Simulation summary

HSE12s run on U₃O₈ in P3̄1m (remark: doubtful) finished: electronic DOS in a window of about ±0.4 eV centered on the Fermi energy = 0.253 states/eV per atom, spin polarization near the Fermi level = 100 %
PBEsol+D3 run on Rb₂LiAuH₆ in I4/mmm, +0.5% uniaxial strain along [100] finished: calculated smallest direct gap = 2.735 eV
r²SCAN run on WCu₃ in Fm3̄m, -2.4% biaxial strain in the (001) plane (remark: doubtful: the average over energy may be far from the value at the Fermi level itself, and can even change the other way) finished: electronic DOS in a window of about ±0.2 eV centered on the Fermi energy = 0.543 states/eV per atom
r²SCAN run on Ni₂AuCuIn₈ in P422 finished: compression modulus = 84 GPa
HSE run on Zn3Cu3S5Se in P1 (remark: doubtful: it includes the strain energy of another functional's geometry) finished: formation energy from the elements = -0.4 eV atom⁻¹
GGA-PBEsol run on CuAg₃V₄O₁₂ in Immm, +3% biaxial strain in the (001) plane finished: strain-induced change in total energy = 22.43 meV per atom, average in-plane normal stress (+ tensile, − compressive) = 12.01 GPa
optPBE-vdW run on Ga₂Al₅As₄Bi₃ in R3m finished: calculated band-gap energy = 0.0 eV
GGA-PBEsol run on ordered Hg₀.₂Cd₀.₈Se in I4̄ (remark: without LO-TO splitting) finished: highest phonon wavenumber at q = 0 (without LO–TO splitting) = 191 cm⁻¹
HSEsol run on C₄Cl₆Ge₂O₄Ru in P2₁/c, at 4 GPa finished: calculated smallest direct gap = 4.330 eV
PBEsol+SOC run on Dy₂CuGa in P4/mmm, -0.75% uniaxial strain along [001] (remark: not the ground state) finished: electronic DOS in a window of about ±0.2 eV centered on the Fermi energy = 3.990 states/eV per atom, highest spin magnetic moment among all atomic sites = 4.513 μ_B, max. abs. orbital moment on a single atom = 3.262 μ_B
EAM (force field) run on Ti5Al11 in P4mm, +3.6% uniaxial strain along [110] finished: average volume per atom = 17 Å3/atom
WC run on NbS in P6̄m2, +2.25% biaxial strain in the (0001) plane finished: electronic DOS in a window of about ±0.2 eV centered on the Fermi energy = 0.671 states/eV per atom, Fermi-surface average of vF = 5.250 10⁵ m/s